Computed values

EI fragmentation pathway RuF + e⁻ → Ru⁺ + F + 2e⁻ (gas phase)
functional: B2GP-PLYP-D3(BJ)//ωB97X-D3(BJ)
remark: not checked against measurements; an atom's spin-orbit lowering may be too small
thermochemical threshold E_th(0 K): 11.42 eV

CaF2-type cobalt disilicide, Mo–vacancy complex (Mo_{Co}–Va_{Co}), lowest-energy structure on the migration pathway
functional: r2SCAN
remark: not checked against measurements
Ω_rel: 6.2 Å^3

wurtzite Al0.83Sc0.17N doped with 8.33% Ga on the cation sites, cell and ions relaxed to zero stress, single Al36Sc8Ga4N48 SQS cell
functional: PBEsol
static dielectric constant in the c-plane, strain-clamped: 9.31
static k value along c at fixed strain: 11.67

OH-terminated amorphous SiO2 (4.1 OH nm⁻²), band of the twist of SiH2 bonded to I and O (one mode per cell) at the reacting site after the step O-H* + SiH2I2 → O-SiH2I* + HI, A_cell = 1.5 nm²
functional: r²SCAN+rVV10
remark: not checked against measurements; one small patch, and a learned potential made the glass; the product may have lower forms
IR intensity per cell with the field normal to the surface: 17 km/mol